Calculated properties

TeO₂ glass, reaction Te-O + H2O → Te-OH + H-O of one molecule with one Te-O bond, for one representative 2.13 Å Te–O bond, attacked Te coordinated by 4 O, leaving O by 2 Te, Te–O–Te angle 132° by r2SCAN on r2SCAN+rVV10 geometries (remark: barely checked against measurements; a learned potential made the glass; probably about 0.2 eV too low, to judge by coupled cluster on molecules) → transition-state energy (relative to the free gas and the empty glass) 1.28 eV